Calculated properties

Compound & Symmetry & System & Theory & Remark & Surface energy σ [J m-2] \\
\hline
Pd$_5$Ge & C2/m & (110) slab, thickness t = 13.3 Å & PET-MAD-S 1.6 (machine-learned potential) & - & 1.42 \\
KAuCdS$_2$ & P2/c & (010) slab, thickness t = 16.0 Å & HISS & doubtful: it includes the strain energy of another functional's geometry & 0.48 \\